{"formula": "KCu3F9", "sg": "Amm2", "xc": "DFT-r2SCAN", "EFG V_zz (K) [×10²¹ V/m²]": 0.73, "K-site field-gradient asymmetry parameter": 0.12, "magnitude of the K quadrupole coupling constant [MHz]": 1.06, "maximum potassium nuclear quadrupole resonance (NQR) frequency [MHz]": 0.530}
{"formula": "La8RhIn3", "sg": "P63mc", "xc": "DFT-r2SCAN", "N(E_F) [per eV per atom]": 0.42}
{"formula": "CaTiIr2Ga", "sg": "I-4m2", "xc": "DFT-r2SCAN", "partial DOS of Ca 3d states at E_F per eV and Ca atom": 0.22, "partial DOS of Ti 3d states at E_F per eV and Ti atom": 0.84, "partial DOS of Ir 5d states at E_F per eV and Ir atom": 0.29, "partial DOS of Ga 4s states at E_F per eV and Ga atom": 0.097, "partial DOS of Ga 4p states at E_F per eV and Ga atom": 0.22}
{"formula": "Al2 Eu1 Pd3", "sg": "P6/mmm", "xc": "DFT-r2SCAN", "n(Al 3p) per atom summed over filled states": 2.0, "occupied Al 3p band center relative to the Fermi level [eV]": -3.32}